Simulation summary

TaAs in I41md, No. 109
functional: DFT (PBEsol)
V/N: 17.1 Å3/atom